Q: What does HSE give for Mg/Ta co-substituted wurtzite GaN with cation-site fractions of 33.3% Mg and 16.7% Ta (fully relaxed Ga₂₄Mg₁₆Ta₈N₄₈ supercell, one special quasi-random structure) (remark: this method missed its lab check)?
A: The calculated band gap (counting any defect levels) is 2.68 eV.

Task: estimate the r²SCAN result for tetragonal (P42/nmc) HfO2 with Sc on 3.12% of the cation sites and Ta on 3.12% of the cation sites (stress-free, one quasi-random Hf30ScTaO64 cell) (remark: not checked against measurements; the tetragonal cell has distorted in this method).
Answer: calculated band gap (counting any defect levels) 4.46 eV

Q: What does HSE06 on r2SCAN+rVV10 geometries give for an anatase cell of 8 TiO₂ units in which scandium replaces 1 of the titanium atoms and chlorine replaces 1 of the oxygen atoms (most stable of the configurations tested, unstressed, P1 space group) (remark: not checked against measurements; functionals give different space groups)?
A: The calculated band gap is 3.74 eV.

Task: estimate the HSE06 on r2SCAN+rVV10 geometries result for polar orthorhombic (Pca21) ZrO2 with Ca on 3.12% of the cation sites and compensating vacancies on 1.56% of the O sites (clamped to the polar phase's (111) plane at +3% biaxial strain, in its own lowest orientation, one quasi-random Zr31CaO63 cell) (remark: not checked against measurements).
Answer: calculated band gap (counting any defect levels) 5.11 eV

Q: What does HSE06 on r2SCAN+rVV10 geometries give for Ba-doped rutile TiO₂ with 1 Ba replacing Ti and 2 interstitial H per 8 formula units (most stable of the configurations tested, unstressed, monoclinic Cm) (remark: not checked against measurements; the rutile cell is partly reconstructed)?
A: The calculated band gap is 4.21 eV.

Task: estimate the HSE06 on r2SCAN+rVV10 geometries result for Ca2TiO4 [Pbca].
Answer: calculated band gap 4.02 eV

Q: What does HSE06 on r2SCAN+rVV10 geometries give for double-layer α-In₂Se₃ with an AcBbA lower layer (4-fold side up) and a BcCaB upper layer (4-fold side down) (in-plane lattice strained +4% along both axes, site letters run upward, cations lowercase and anions uppercase) (remark: not checked against measurements)?
A: The calculated band gap is 1.08 eV.

Task: estimate the HSE06 on r2SCAN+rVV10 geometries result for a parallel bilayer of CdI2-type PbCl2 on InSe in AbbA BcA stacking (anion positions in capital letters, lowest plane first, strained to remove the lattice mismatch) (remark: not checked against measurements).
Answer: calculated band gap 2.09 eV